Compound & System & Method & Remark & Result \\
\hline
sublimation of 2 HgI₂(s) to Hg₂I₄(g) & layered form in space group P42/nmc, primitive cell containing 2 formula units & rev-vdW-DF2 & this method missed its lab check on differences between like compounds; the volume may be wrong, to judge by measurements; this functional's sublimation energies depend on the pseudopotentials & static sublimation energy (no vibrations) 153.2 kJ/mol; sublimation enthalpy at 298 K 148.1 kJ/mol \\
sublimation Ta2(C3H9NSi)2(NMe2)6(s) → Ta2(C3H9NSi)2(NMe2)6(g) (C3H9NSi has SMILES C[Si](C)(C)[N-2]) & molecular crystal, space group P1̄, Z = 6 in the primitive cell & PBE0-D4//rev-vdW-DF2 & the same calculation in rev-vdW-DF2 missed its lab check on differences between like compounds & static sublimation energy (no vibrations) 112.0 kJ/mol; sublimation enthalpy at 298 K (estimated as the static energy minus 2RT) 107.0 kJ/mol; D4 dispersion part of the static sublimation energy 132.2 kJ/mol \\
sublimation 1/2 Ga2(C12H27O4Si)2(Me)4(s) → GaC14H33O4Si(g) (C12H27O4Si has SMILES CC(C)(C)O[Si]([O-])(OC(C)(C)C)OC(C)(C)C) & molecular crystal, space group Pnn2, 2 formula units per primitive cell, hypothetical packing copied from the Al analogue & PBE0-D4//rev-vdW-DF2 & the same calculation in rev-vdW-DF2 missed its lab check on differences between like compounds & static sublimation energy (no vibrations) 150.5 kJ/mol; sublimation enthalpy at 298 K (estimated as the static energy minus 2RT) 145.6 kJ/mol \\
solid Hf(C9H19O4Si2)2(OSiMe3)2 (C9H19O4Si2 has SMILES C[Si](C)(C)OC(=O)C=C([O-])O[Si](C)(C)C) & hypothetical molecular crystal built by substitution into the Zr analogue's structure, C2/c, 2 f.u. per primitive cell & r²SCAN-D4//rev-vdW-DF2 & the same calculation in rev-vdW-DF2 missed its lab check on differences between like compounds & static sublimation energy (no vibrations) 149.0 kJ/mol; sublimation enthalpy at 298 K 144.6 kJ/mol; D4 dispersion part of the static sublimation energy 114.7 kJ/mol \\
the sublimation Ga2(CH2SiMe3)4(OiPr)2(s) → Ga2(CH2SiMe3)4(OiPr)2(g) (CH2SiMe3 has SMILES C[Si](C)(C)[CH2-]) & molecular crystal, space group P-1, 2 formula units per primitive cell, hypothetical packing copied from the In analogue & r²SCAN-D4//rev-vdW-DF2 & the same calculation in rev-vdW-DF2 missed its lab check on differences between like compounds & static sublimation energy (no vibrations) 141.6 kJ/mol; sublimation enthalpy at 298 K (estimated as the static energy minus 2RT) 136.6 kJ/mol; D4 dispersion part of the static sublimation energy 106.3 kJ/mol \\
sublimation 1/2 In2(C4H7O3)2(Me)4(s) → InC6H13O3(g) (C4H7O3 has SMILES COC(=O)C(C)[O-]) & molecular crystal, space group P21 & r²SCAN+rVV10//rev-vdW-DF2 & the same calculation in rev-vdW-DF2 missed its lab check on differences between like compounds & static sublimation energy (no vibrations) 152.1 kJ/mol; sublimation enthalpy at 298 K 145.2 kJ/mol \\
solid Cr(C5H5)(allyl)(CO)2 & crystalline molecular solid, P21/c, 8 formula units per primitive unit cell, crystallographic disorder removed in the model & PBE0-D4//rev-vdW-DF2 & the same calculation in rev-vdW-DF2 missed its lab check on differences between like compounds & static sublimation energy (no vibrations) 82.3 kJ/mol; sublimation enthalpy at 298 K 76.4 kJ/mol; D4 dispersion part of the static sublimation energy 82.0 kJ/mol \\
sublimation Al2(C11H23NO3)2(Me)2(s) → Al2(C11H23NO3)2(Me)2(g) (C11H23NO3 has SMILES COCCN(CC(C)(C)[O-])CC(C)(C)[O-]) & molecular crystal, space group P1̄, Z = 1 in the primitive cell & rev-vdW-DF2 & this method missed its lab check on differences between like compounds; this functional's sublimation energies depend on the pseudopotentials & static sublimation energy (no vibrations) 193.3 kJ/mol; sublimation enthalpy at 298 K 186.9 kJ/mol; energy to separate the crystal into unrelaxed molecules 204.4 kJ/mol; energy change of a free molecule on relaxing from its shape in the crystal -11.1 kJ/mol \\